DFT results

the gas-phase ion-pair formation e⁻ + CF3OCF=CF2 → CF3OCCF2⁺ + F⁻ + e⁻, parent molecule: perfluoro(methyl vinyl ether) by r2SCAN-D4//ωB97X-D3(BJ) (remark: not checked against measurements) → thermochemical threshold at 0 K 10.71 eV
the gas-phase dissociative ionization e⁻ + In(NCO)2 → In(NCO)⁺ + NCO + 2 e⁻ by B2GP-PLYP-D3(BJ)//ωB97X-D3(BJ) (remark: not checked against measurements) → thermochemical threshold at 0 K 11.17 eV
gas-phase dissociative electron attachment e⁻ + GeMeCl3 → GeCl3⁻ + CH3 by B2GP-PLYP-D3(BJ)//ωB97X-D3(BJ) (remark: not checked against measurements) → thermochemical threshold at 0 K -0.47 eV
gas-phase dissociative electron attachment e⁻ + Ti(CF3)(OMe)3 → Ti(OMe)3 + CF3⁻ by PBE0-D3(BJ)//ωB97X-D3(BJ) (remark: not checked against measurements) → thermochemical threshold at 0 K 0.97 eV
dipolar dissociation (DD) channel e⁻ + SFCl → Cl⁻ + [SF]⁺ + e⁻ (gas phase) by ωB97M-V//ωB97X-D3(BJ) (remark: not checked against measurements) → thermochemical threshold at 0 K 9.41 eV
dipolar dissociation (DD) channel e⁻ + SiHCl → H⁻ + [SiCl]⁺ + e⁻ (gas phase) by B2GP-PLYP-D3(BJ)//ωB97X-D3(BJ) (remark: not checked against measurements) → thermochemical threshold at 0 K 9.77 eV
the gas-phase ion-pair formation e⁻ + AsH(vinyl) → As(vinyl)⁺ + H⁻ + e⁻ by ωB97M-V//ωB97X-D3(BJ) (remark: not checked against measurements) → thermochemical threshold at 0 K 10.34 eV
gas-phase dissociative ionization e⁻ + Ru(allyl)(CO)3 → Ru(allyl)(CO)2 + CO⁺ + 2 e⁻ by r2SCAN-D4//ωB97X-D3(BJ) (remark: not checked against measurements) → thermochemical threshold at 0 K 15.24 eV
the gas-phase dissociative electron attachment e⁻ + SeOF2 → SeF2 + O⁻ by B2GP-PLYP-D3(BJ)//ωB97X-D3(BJ) (remark: not checked against measurements) → thermochemical threshold at 0 K 3.11 eV
gas-phase dissociative ionization e⁻ + S(OH)(OEt) → S(OEt)⁺ + OH + 2 e⁻ by PBE0-D3(BJ)//ωB97X-D3(BJ) (remark: not checked against measurements) → thermochemical threshold at 0 K 11.64 eV
dissociative electron attachment to gas-phase MoBr2(CO)2 yielding MoBr(CO)2⁻ + Br by CCSD(T)//ωB97X-D3(BJ) (remark: not checked against measurements) → thermochemical threshold at 0 K 0.79 eV
gas-phase dissociative ionization e⁻ + TiCl3(NMe2) → TiCl3 + NMe2⁺ + 2 e⁻ by PBE0-D3(BJ)//ωB97X-D3(BJ) (remark: not checked against measurements; a ground state's spin is unsure; the ion is taken intact, though it has a lower isomer) → thermochemical threshold at 0 K 11.68 eV